r2SCAN gives SnCu in P2_1/m, No. 11 an average DOS within approximately ±0.2 eV of the Fermi level of 0.321 states/eV per atom and an average vF of 10.96 10⁵ m/s. PBEsol gives LaNiSi2 in R3m an average DOS within approximately ±0.2 eV of the Fermi level of 0.566 states/eV per atom, an average vF of 3.528 10⁵ m/s, an orientationally averaged unscreened plasma frequency of 3.542 eV, a free-carrier plasma energy in the ab plane of 3.806 eV, a ħω_p,c of 2.942 eV and a (ρλ)_avg over directions of 17.56 10⁻¹⁶ Ω m². r²SCAN+rVV10 predicts that Al3Cu4Mo in P4/mmm, No. 123 (lattice fixed to that of MoRu4Al3) has an average DOS within approximately ±0.2 eV of the Fermi level of 0.453 states/eV per atom, a near-EF spin polarization of 40.19 % and a largest atomic spin magnetic moment of 1.090 Bohr magnetons. HSE06 predicts that MnFeB2 in Amm2 (+3% biaxial strain in the (001) plane) has an average DOS within approximately ±0.2 eV of the Fermi level of 0.250 states/eV per atom, a near-EF spin polarization of -11.95 %, a largest atomic spin magnetic moment of 3.204 Bohr magnetons, an E_strained − E_unstrained of 20.87 meV/atom and an average in-plane stress (tensile positive) of 11.74 GPa. r2SCAN predicts that PdMgSrGe2 in I-4m2, No. 119 (under +1.5% shear between [100] and [001]) has an average DOS within approximately ±0.2 eV of the Fermi level of 0.311 states/eV per atom, an E_strained − E_unstrained of 0.764 meV/atom and a shear stress τ of 0.772 GPa. r2SCAN gives VHfSi2C4 in P3m1, No. 156 an average DOS within approximately ±0.2 eV of the Fermi level of 0.262 states/eV per atom. r²SCAN+SOC gives RuRhPtAl3 in Amm2 (-1.5% biaxial strain in the (001) plane) an average DOS within approximately ±0.2 eV of the Fermi level of 0.199 states/eV per atom. mBEEF predicts that LaRh2Zn2B in P4/mmm has an average DOS within approximately ±0.2 eV of the Fermi level of 0.274 states/eV per atom. r2SCAN predicts that AlMg6Ge in P4/mmm, No. 123 has an average DOS within approximately ±0.2 eV of the Fermi level of 0.400 states/eV per atom. PBEsol predicts that Mo3GeSi2 in P4/mmm, No. 123 (lattice fixed to that of Ru3GeSi2) has an average DOS within approximately ±0.2 eV of the Fermi level of 0.935 states/eV per atom, an orientationally averaged unscreened plasma frequency of 7.482 eV, a free-carrier plasma energy in the ab plane of 7.713 eV, a ħω_p,c of 6.998 eV, a (ρλ)_avg over directions of 4.877 10⁻¹⁶ Ω m² and a resistivity–mean free path product in the basal plane of 4.509 10⁻¹⁶ Ω m². r2SCAN gives Mo2ZrCN2 in I4mm, No. 107 an average DOS within approximately ±0.2 eV of the Fermi level of 0.408 states/eV per atom, an orientationally averaged unscreened plasma frequency of 5.571 eV, a free-carrier plasma energy in the ab plane of 6.777 eV, a ħω_p,c of 1.120 eV, a (ρλ)_avg over directions of 9.219 10⁻¹⁶ Ω m² and a resistivity–mean free path product in the basal plane of 6.271 10⁻¹⁶ Ω m². BEEF-vdW gives Hf2TaNbGe2 in Immm (+4.5% shear strain between [001] and [010]) an average DOS within approximately ±0.2 eV of the Fermi level of 0.476 states/eV per atom, an E_strained − E_unstrained of 8.818 meV/atom and a shear stress τ of 3.335 GPa. optB86b-vdW gives NiAs-type ScTe (-1.5% [11-20] uniaxial strain) an average DOS within approximately ±0.2 eV of the Fermi level of 0.849 states/eV per atom and an average vF of 2.878 10⁵ m/s. PBEsol predicts that LuIr3B2 in P6/mmm has an average DOS within approximately ±0.2 eV of the Fermi level of 0.308 states/eV per atom, an orientationally averaged unscreened plasma frequency of 4.481 eV, a free-carrier plasma energy in the ab plane of 3.090 eV, a ħω_p,c of 6.414 eV, a (ρλ)_avg over directions of 15.24 10⁻¹⁶ Ω m² and a resistivity–mean free path product in the basal plane of 27.09 10⁻¹⁶ Ω m². HISS+SOC predicts that ZrTaSeTe3 in P3m1 has an average DOS within approximately ±0.2 eV of the Fermi level of 0.398 states/eV per atom. r2SCAN gives Au3AgBi2 in I4/mmm an average DOS within approximately ±0.2 eV of the Fermi level of 0.411 states/eV per atom. HSEsol gives Cu3PtTa2 in R-3m, No. 166 an average DOS within approximately ±0.2 eV of the Fermi level of 0.532 states/eV per atom. LDA predicts that AuCsFr2F6 in Fm-3m, No. 225 has an average DOS within approximately ±0.2 eV of the Fermi level of 0.937 states/eV per atom. PBEsol gives D022 TaPd3 in I4/mmm (-1.5% biaxial strain in the (001) plane) an average DOS within approximately ±0.2 eV of the Fermi level of 0.345 states/eV per atom, an average vF of 5.403 10⁵ m/s, an E_strained − E_unstrained of 7.895 meV/atom and an average in-plane stress (tensile positive) of -5.783 GPa. optB86b-vdW gives AgLiZrHf in P4mm, No. 99 an average DOS within approximately ±0.2 eV of the Fermi level of 0.507 states/eV per atom. LDA gives AlYIn in P6_3/mmc, No. 194 an average DOS within approximately ±0.2 eV of the Fermi level of 0.404 states/eV per atom. r2SCAN predicts that SnCoLa3 in Pm-3m, No. 221 ((111) plane strained biaxially by -1.6%) has an average DOS within approximately ±0.2 eV of the Fermi level of 0.666 states/eV per atom, an E_strained − E_unstrained of 5.525 meV/atom and an average in-plane stress (tensile positive) of -1.905 GPa. PBEsol gives Al3PdZr2 in R-3m, No. 166 (+1.5% [1-100] uniaxial strain) an average DOS within approximately ±0.2 eV of the Fermi level of 0.994 states/eV per atom, an E_strained − E_unstrained of 2.332 meV/atom and a tension-positive uniaxial stress of 2.915 GPa. BEEF-vdW predicts that YZrCu2 in Amm2 has an average DOS within approximately ±0.2 eV of the Fermi level of 1.220 states/eV per atom and an average vF of 1.854 10⁵ m/s. AM05 predicts that Ga2AuLa in R-3m, No. 166 ((0001) plane strained biaxially by -1.5%) has an average DOS within approximately ±0.2 eV of the Fermi level of 0.493 states/eV per atom, an average vF of 5.364 10⁵ m/s, an E_strained − E_unstrained of 5.489 meV/atom and an average in-plane stress (tensile positive) of -2.670 GPa. PBEsol gives Zn3SiAl in P6_3mc, No. 186 (remark: doubtful: the k-mesh, or the interpolation on it, may be too coarse) an average DOS within approximately ±0.2 eV of the Fermi level of 0.256 states/eV per atom. HSE06 gives AlGa2Ir3 in P4/mmm, No. 123 an average DOS within approximately ±0.2 eV of the Fermi level of 0.184 states/eV per atom. TM predicts that InIr2Mg in Fm-3m, No. 225 has an average DOS within approximately ±0.2 eV of the Fermi level of 0.286 states/eV per atom and an average vF of 8.987 10⁵ m/s. r²SCAN+rVV10 gives ZnAuRuZr in Pmmm, No. 47 (lattice fixed to that of ZrRuRhZn) an average DOS within approximately ±0.2 eV of the Fermi level of 0.703 states/eV per atom and an average vF of 3.476 10⁵ m/s. r2SCAN predicts that ordered W1.5Mo0.5AlC in P3m1, No. 156 (lattice fixed to that of Nb3MoAl2C2) has an average DOS within approximately ±0.2 eV of the Fermi level of 0.616 states/eV per atom. optB86b-vdW predicts that InCaGe in C2/m, No. 12 has an average DOS within approximately ±0.2 eV of the Fermi level of 0.306 states/eV per atom. SCAN gives SnSi3 in P2/m (on the lattice of GeSi3) an average DOS within approximately ±0.2 eV of the Fermi level of 0.044 states/eV per atom.